Calculated properties

- CoNi6Rh2 (space group C2/m): r2SCAN elastic modulus c44 154 GPa, elastic modulus c55 89.2 GPa, elastic modulus c66 141 GPa, elastic modulus c15 29.6 GPa, elastic modulus c25 13.4 GPa, elastic modulus c35 -42.8 GPa
- tavorite-type Fe(SO4)F (space group P-1): r2SCAN+U elastic modulus c11 129 GPa, elastic modulus c12 20.9 GPa, elastic modulus c13 38.2 GPa, elastic modulus c22 103 GPa, elastic modulus c23 27.4 GPa, elastic modulus c33 132 GPa
- Si5O(PO4)6 (space group R-3): r2SCAN elastic modulus c11 172 GPa, elastic modulus c12 8.3 GPa, elastic modulus c13 61.1 GPa, elastic modulus c33 217 GPa, elastic modulus c44 68.7 GPa, elastic modulus c14 2.3 GPa
- C27H18Br2 (space group C2): r2SCAN+rVV10 elastic modulus c46 0.6 GPa
- NiVO4 (space group C2/m): r2SCAN+U elastic modulus c46 -1.2 GPa
- PdSi (space group P4/nmm): r2SCAN elastic modulus c11 184 GPa, elastic modulus c12 155 GPa, elastic modulus c13 123 GPa, elastic modulus c33 339 GPa, elastic modulus c44 87.1 GPa, elastic modulus c66 110 GPa
- Ca2Pd2Ag (space group Immm): r2SCAN elastic modulus c44 18.1 GPa, elastic modulus c55 21.3 GPa, elastic modulus c66 35.8 GPa
- Ba8Au3 (space group R-3): r2SCAN elastic modulus c15 -0.4 GPa
- BaCuScS3 (space group Cmcm): r2SCAN elastic modulus c11 135 GPa, elastic modulus c12 41.5 GPa, elastic modulus c13 27.6 GPa, elastic modulus c22 103 GPa, elastic modulus c23 36.2 GPa, elastic modulus c33 139 GPa
- Sc6BiAs2Se3 (space group C2/m): r2SCAN elastic modulus c11 164 GPa, elastic modulus c12 35.5 GPa, elastic modulus c13 38.2 GPa, elastic modulus c22 147 GPa, elastic modulus c23 61.4 GPa, elastic modulus c33 142 GPa
- Ba2GaSb2 (space group Ibam): r2SCAN+rVV10 elastic modulus c11 70.8 GPa, elastic modulus c12 19.0 GPa, elastic modulus c13 15.4 GPa, elastic modulus c22 76.2 GPa, elastic modulus c23 9.3 GPa, elastic modulus c33 79.2 GPa
- Sc5MgNi4 (space group P4/mmm): r2SCAN elastic modulus c11 155 GPa, elastic modulus c12 59.7 GPa, elastic modulus c13 62.0 GPa, elastic modulus c33 102 GPa, elastic modulus c44 49.4 GPa, elastic modulus c66 37.2 GPa